crystal  symmetry  method  result
rhombohedral FeLiS2  R3m, no. 160  r²SCAN  maximum local magnetic moment 3.46 μ_B; volume magnetization μ_0M 0.00 T; energy advantage of parallel spin alignment over the best alternative arrangement -250 meV per magnetic atom
tetragonal Ba2MoO6V  I4/mmm, no. 139  r2SCAN+U  magnetization M 0.00 μ_B/atom
triclinic NaNiO5V  P-1, no. 2  r²SCAN  magnetization M 0.00 μ_B/atom
rhombohedral Hg10Te9  R3m, no. 160  r²SCAN  formation enthalpy -0.14 eV per atom
orthorhombic Be2MgSe3  Cmc2_1, no. 36  HSE06  calculated energy band gap 4.07 eV
tetragonal Ge2HoPt2  I4/mmm, no. 139  PBE  density ρ 12.35 g/cc; energy above the convex hull of competing phases 92 meV/atom; density of states at the Fermi energy 0.52 per eV per atom
trigonal F6Fe2Na  P-31c, no. 163  r2SCAN+U  atomic volume 13.0 Å3/atom
monoclinic In3Li3Ni2O8  C2, no. 5  r2SCAN+U  maximum local magnetic moment 1.70 μ_B; volume magnetization μ_0M 0.00 T; energy advantage of parallel spin alignment over the best alternative arrangement -1 meV per magnetic atom